DFT results

L12 Pt3Zr (Pm-3m)
functional: PET-OMAD-S (machine-learned potential)
remark: without LO-TO splitting
highest zone-center phonon: 170 cm-1

cubic SnZn4SiO8 (F-43m)
functional: r²SCAN
remark: without LO-TO splitting
highest zone-center phonon: 777 cm-1

cubic Pd7Mn (Fm-3m)
functional: GGA-PBEsol
remark: not the ground state; without LO-TO splitting
highest zone-center phonon: 242 cm-1

chalcopyrite AlAgS2
functional: r²SCAN
remark: without LO-TO splitting
highest zone-center phonon: 441 cm-1